Calculated properties

| compound | symmetry | case | functional | remark | result |
|---|---|---|---|---|---|
| Al6AsP2Sb3 | Cm | - | PW91 | - | electron effective mass m* 0.14 m_0 |
| NaSbSeTe | R3m | (11-20)-oriented surface, 8.4-Å-thick slab | PBE+D3(BJ) | doubtful: it includes the strain energy of another functional's geometry | γ_surf 0.53 J/m² |